Calculations on the reaction [C5H7O2]* + Hf(NMe2)4 → NMe2* + [C5H7O2]Hf(NMe2)3* (Hf(NMe2)4 = tetrakis(dimethylamido)hafnium) at a full inhibitor layer of acetylacetone (enol) (bound by Hacac → C5H7O2* + ½ H2; 2.7 per nm²) on clean Co(0001) surface (1.47 nm² cell) with r²SCAN+rVV10 (remark: not checked against measurements; other bonds change too) yield a reaction energy (from the separated reactants to the adsorbed products) of 0.78 eV.